DFT results

Compound	Case	Method	Remark	Mo 3d5/2 core-level binding energy relative to E_F (calibrated against one experimental peak) [eV]	Mo 3d5/2 chemical shift referenced to the substrate's own Mo 3d5/2 line [eV]	Initial-state contribution to the substrate-referenced molybdenum 3d5/2 binding-energy shift [eV]	Mo 3d5/2 XPS shift due to final-state effects, measured from the substrate's own peak [eV]
Mo(110) with half a monolayer of O adsorbed at three-fold hollows in a (2×1) pattern	surface Mo atom (bonded to 2 O and 10 Mo, and to C of the adsorbate; 1.1 Å below the adsorbate-free surface's top heavy atom) beside reacted GaMe3 (split into C2H6Ga (on O) and CH3 (on Mo)), 0.89 nm⁻² coverage	r2SCAN ΔSCF on r2SCAN+rVV10 geometries	its lab check passed, but had no case like this; other products may be lower	228.36	0.46	0.58	-0.12